Simulation summary

compound & symmetry & system & method & surface energy [J/m²] \\
\hline
orthorhombic AsCs$_3$Se$_3$W & Pnma & (0 1 1)-oriented surface & r2SCAN meta-GGA & 0.19 \\
trigonal Ag$_2$HfO$_3$ & P31m & (11$\bar{2}$1)-oriented surface & r2SCAN meta-GGA & 0.89 \\
cubic MgO$_4$Tl$_2$ & Fd$\bar{3}$m & (1 1 0)-oriented surface & r2SCAN meta-GGA & 0.92 \\
rhombohedral BaBeO$_2$ & R$\bar{3}$c & (02$\bar{2}$1)-oriented surface & r2SCAN meta-GGA & 0.72 \\
Y5SiSe4 & Immm & (010) surface & r2SCAN meta-GGA & 0.64 \\
orthorhombic CaInMgSe$_8$Y$_3$ & Pmc2$_1$ & (1 1 0)-oriented surface & r2SCAN+rVV10 & 0.71 \\
triclinic N$_2$NiO$_6$ & P$\bar{1}$ & (0 0 1)-oriented surface & r2SCAN+U+rVV10 & 0.29 \\
La3Mg3Ni2Rh & P-62m & (21-30) surface, no spin & r2SCAN meta-GGA & 0.93 \\
tetragonal Bi$_2$CaTh & P4/mmm & (2 1 0)-oriented surface & r2SCAN meta-GGA & 0.66 \\
tetragonal Ni$_3$P$_3$Y & I4/mmm & (1 0 5)-oriented surface, no spin & DFT (PBEsol) & 1.27 \\
orthorhombic AcAsCdSe & Pmmn & (1 0 1)-oriented surface & r2SCAN+rVV10 & 0.82 \\
monoclinic HgMoO$_4$ & C2/c & (0 0 1)-oriented surface & r2SCAN+U & 0.47 \\